Calculated properties

When an O atom (of a hydroxyl; neighbours Zn at 2.09 Å (which has 4 O), Ga at 2.11 Å (5 O), In at 2.15 Å (5 O); H at 0.993 Å; 0.99 Å from the defect) at interstitial H (charge +1; as a hydroxyl; nearest metals Zn at 2.5 Å, In at 2.6 Å, Zn at 2.6 Å, Ga at 2.7 Å and Zn at 2.9 Å) in InGaZnO4 in a low-density amorphous state at 5.53 g/cm³ is calculated with LAK with a full core hole on r²SCAN geometries (remark: such values missed their lab check; a learned potential made the glass; the structure isn't a minimum in HSE06; includes a lasting rearrangement of the glass), the shift of the onset of the O K-edge absorption (relative to the same atom without the defect) is 1.78 eV and the shift of the centroid of the O K-edge absorption (relative to the same atom without the defect) is 1.13 eV.